1. SrLa₂B₁₅H₂ (I4/mmm): r²SCAN smallest eigenvalue of the plasma frequency tensor 0.55 eV, ratio of the two largest principal plasma energies (smaller/larger) 1, solar absorptance αs (flat surface) 52 %, daylight transmittance at a film thickness of 10 nm 72 %, localised surface plasmon Q factor (−ε1/ε2) for 633 nm light 0.00, reflectance (633 nm) 13 %
2. (110)-oriented Bi₃TaO₇ surface (Cmcm): r²SCAN (remark: perhaps lowered by a distortion) γ_surf 0.6 J m⁻²